Calculated properties

gas-phase ion-pair dissociation e⁻ + SnOCl → SnCl⁺ + O⁻ + e⁻ by CCSD(T)//ωB97X-D3(BJ) (remark: not checked against measurements) → thermochemical threshold energy at 0 K 9.11 eV
clean Cu(111), reaction Hf(OtBu)4 → C16H35HfO4* + H* (by C-H scission; Hf(OtBu)4 = tetrakis(tert-butoxo)hafnium) at a full inhibitor layer of pyridine (bound by pyridine → C5H4N* + ½ H2; 4.7 per nm²), less one molecule per cell,, surface cell area 1.48 nm², p = 10 Pa by transition-state theory on r²SCAN+rVV10 (remark: not checked against measurements; assumes that the H is carried off; with estimated vibrations) → log10 of the net rate per site in s⁻¹, ignoring competing reactions (150 °C) -13.1, log10 of the net rate per site in s⁻¹, ignoring competing reactions (250 °C) -11.6, log10 of the net rate per site in s⁻¹, ignoring competing reactions (350 °C) -10.6